With r²SCAN, we obtain for ThCr2Si2-type LaCo₂Si₂ (I4/mmm, No. 139) a ρ of 6.41 g/cm³, a decomposition energy (negative if stable) of -68 meV/atom, a crystal binding energy relative to isolated atoms of 5.19 eV per atom and a D(E_F) of 0.58 per eV per atom.

With r²SCAN+U, we obtain for Ni₃₄Mn₃O₄₀ (I4/mmm, No. 139) a r2SCAN+U BTE phonon MFP at 50% thermal conductivity accumulation at 300 K of 163.2 nm and a four-phonon scattering fraction for heat-carrying modes at 300 K from the Boltzmann transport equation with r2SCAN+U of 3.5 %.

With HSE06+D3, we obtain for CuCd2GaTe4 (I-42m) a theoretical band gap of 1.51 eV.

Calculations on Cu₂CdSnTe₃S (Cm, No. 8) with HSE yield a theoretical direct gap E_g^dir of 0.69 eV.